We ran r²SCAN+rVV10 on the (110) surface of Ca4Al6O13 in I-43m and found that its surface energy is 1.45 J/m2.